First-principles data

Crystal, Case, Method, Remark, Result
"OH,H-co-terminated Si(100)-(2×1), one OH and one H per dimer, with same-side placement of every OH in the row", "etch step (*Si)2(*SiH)Si(OH) + HCl(g) → (*Si)2SiCl(OH) + *SiH2 (HCl breaking the Si-Si dimer bond), 1.18 nm^2 surface supercell", transition-state theory on ωB97M-V//r²SCAN+rVV10 with a CCSD(T) cluster correction, r2SCAN+rVV10 missed its lab check on barriers, "log10(rate/s⁻¹) per free site, from the gas at 1 Torr and 25 °C -11.1; log10(rate/s⁻¹) per free site, from the gas at 1 Torr and 250 °C -5.3; log10(rate/s⁻¹) per free site, from the gas at 1 Torr and 600 °C -2.1; log10 k_ads→TS (s⁻¹) at 25 °C, adsorbed state as reactant -7.4; log10 k_ads→TS (s⁻¹) at 250 °C, adsorbed state as reactant 1.2; log10 k_ads→TS (s⁻¹) at 600 °C, adsorbed state as reactant 5.9"
a-SiO₂ with 4.1 F atoms/nm², "etch step (*O)2SiF2 + CF3(g) → (*O)SiF2(CF3) + *O• (CF3• breaking the Si-O back bond, from the Si side), cleaving the 1.61 Å bond of one Si at the site, initially bound to F (1.56, 1.58 Å) and O (1.60, 1.61 Å), 1.45 nm² slab cell", transition-state theory on HSE06-D3(BJ)//r²SCAN+rVV10, "this method missed its lab check on barriers; a lower path may exist; one patch of a glass that a learned potential made; one site of one small amorphous model; semilocal DFT tends to lower or remove radicals' barriers; the surface is metastable, as it has a lower form", log10(r/s⁻¹) for barrier crossing per vacant site from the gas at 1 Torr and 25 °C -45.0; log10(r/s⁻¹) for barrier crossing per vacant site from the gas at 1 Torr and 250 °C -24.9; log10(r/s⁻¹) for barrier crossing per vacant site from the gas at 1 Torr and 600 °C -14.1; log10 of the elementary-step rate constant in s⁻¹ from the adsorbed state at T = 25 °C -35.2
"2×1-reconstructed Si(001), otherwise H-terminated", "reaction H2O(g) → OH* + H* (dissociative adsorption) at the two atoms of one dimer (bare Ge and bare Ge), periodic surface cell, 2.36 nm²", transition-state theory on RPBE//r²SCAN+rVV10, r2SCAN+rVV10 missed its lab check on barriers, "log10(rate/s⁻¹) per free site from the gas at 1 Torr, 400 °C -1.6; log10(rate/s⁻¹) per free site from the gas at 1 Torr, 600 °C -0.7; log10(rate/s⁻¹) per free site from the gas at 1 Torr, 800 °C 0.0; log10(rate/s⁻¹) per free site from the gas at 1 Torr, 1000 °C 0.4"
clean Ge(001)-2×1, "reaction H2O(g) → OH* + H* (dissociative adsorption) at the two atoms of one dimer (bare Ge and bare Ge), 2.56 nm² cell", transition-state theory on rev-vdW-DF2//r²SCAN+rVV10, r2SCAN+rVV10 missed its lab check on barriers, "log10(rate/s⁻¹) per free site from the gas at 1 Torr, 300 °C -0.5; log10(rate/s⁻¹) per free site from the gas at 1 Torr, 400 °C -0.1; log10(rate/s⁻¹) per free site from the gas at 1 Torr, 500 °C 0.2; log10 k_ads→TS (k in s⁻¹) at 300 °C 6.0; log10 k_ads→TS (k in s⁻¹) at 400 °C 6.9; log10 k_ads→TS (k in s⁻¹) at 500 °C 7.6"